low-density a-InGaZnO4 model with ρ = 5.24 g·cm⁻³, In atom (with a share of the trapped electrons; neighbours O at 2.06, 2.10, 2.24 and 2.60 Å; nearest metal In at 2.78 Å; 4.71 Å from the defect) at interstitial H (charge -1; as a hydroxyl; nearest metals Zn at 2.3 Å, Zn at 2.6 Å, In at 2.9 Å, In at 3.0 Å and In at 3.3 Å) by HSE06 on r2SCAN geometries (remark: such values missed their lab check, which had only other elements; a learned potential made the glass; metals trap two of the electrons, and in HSE06 such forms are almost never as stable as charge +1; the sign means little, as η is near 1) -> ¹¹⁵In quadrupole coupling C_Q (eQV_zz/h) -244 MHz, asymmetry ηQ of the quadrupole coupling tensor 0.92